When Ag$_{i}$ in α-quartz SiO$_{2}$ in P3$_{2}$21 (charge 0, spin 1/2, about C2 symmetry, nucleus: O with 2 Si at 1.61 to 1.71 Å, 2.58 Å from the atom with the most spin, mean of 2 alike) is calculated with DD-PBE0 on HSE06 geometries (remark: this charge is never the stable one), the isotropic ¹⁷O hyperfine coupling a is -131 MHz, the axial ¹⁷O hyperfine coupling b (A∥ = a + 2b) is -22.7 MHz, the quadrupole coupling eQVzz/h of ¹⁷O is -5.08 MHz and the net spin on the atom (in its Voronoi cell) is 0.146 electrons.